DFT results

compound  functional  remark  result
diamond (C) with 10^20.38 cm⁻³ of boron incorporated during growth at 1700 °C  HSE (25% exact exchange, 33% in cubic BN) defect energies in mass action  an upper limit  log10 of the compensating charge density in e/cm³ 12
Ge grown at 900 °C and doped with Ga to 10^20.05 cm⁻³  Ours   (r²SCAN)  an upper limit  log10 of the compensating charge density in e/cm³ 12
Ta-doped WS2 (10^20.35 cm⁻³) grown at 900 °C with an anion share of 0.4  Ours   (r²SCAN)  an upper limit  log10 of the compensating charge density in e/cm³ 12
Na-doped SnSe (10^18.35 cm⁻³) grown at 300 °C with an anion share of 0.98  VASP (PBEsol with hybrid band edges)  an upper limit  log10 of the compensating charge density in e/cm³ 12
Be-doped BAs (10^18.72 cm⁻³) grown at 900 °C with an anion share of 0.33  HSE (25% exact exchange, 33% in cubic BN) defect energies in mass action  an upper limit  log10 of the compensating charge density in e/cm³ 12
SnO, doped with 10^17 cm⁻³ Na, grown at 400 °C with anion share 1  Ours   (r²SCAN)  an upper limit  log10 of the compensating charge density in e/cm³ 12
GaAs:C ([C] = 10^15.5 cm⁻³, growth temperature 550 °C, anion share 0.42)  VASP (PBEsol)  an upper limit  log10 of the compensating charge density in e/cm³ 12
Ta-doped WSe2 (10^19.9 cm⁻³) grown at 500 °C with an anion share of 0.6  VASP (PBEsol with hybrid band edges)  an upper limit  log10 of the compensating charge density in e/cm³ 12
phosphorus-doped ZnTe with a dopant concentration of 10^17.05 cm⁻³, annealed at 400 °C after growth at 900 °C, an anion share of 0.4 and a hydrogen partial pressure of 10^0 bar  Ours   (r²SCAN)  an upper limit  log10 of the compensating charge density in e/cm³ 12
4H-SiC, doped with 10^17.5 cm⁻³ Al, grown at 1450 °C with anion share 1  HSE06 defect energies in mass action  an upper limit  log10 of the compensating charge density in e/cm³ 12
Na-doped SnS (10^18.35 cm⁻³) grown at 380 °C with an anion share of 1  Ours   (r²SCAN)  an upper limit  log10 of the compensating charge density in e/cm³ 12
Ge grown at 750 °C and doped with Al to 10^17.9 cm⁻³  VASP (PBEsol with hybrid band edges)  an upper limit  log10 of the compensating charge density in e/cm³ 12
Nb-doped MoSe2 (10^19.78 cm⁻³) grown at 1100 °C with an anion share of 0.7  VASP (PBEsol)  an upper limit  log10 of the compensating charge density in e/cm³ 12
Be-doped BP (10^19 cm⁻³) grown at 1100 °C with an anion share of 0.4  Ours   (r²SCAN)  an upper limit  log10 of the compensating charge density in e/cm³ 12
(Zn, Sb)-codoped GaAs (10^20.7 and 10^20.7 cm⁻³, respectively) grown at 1000 °C with anion share 0.7 under a hydrogen partial pressure of 10^−1.5 bar and post-annealed at 425 °C  Ours   (r²SCAN)  -  log10 of the compensating charge density in e/cm³ 19.15; log10 of the solubility limit in cm⁻³ 20.86; μ − μ_sat -0.0353 eV
Cd-doped GaAs (10^16 cm⁻³) grown at 850 °C with an anion share of 0.45  Ours   (r²SCAN)  an upper limit  log10 of the compensating charge density in e/cm³ 12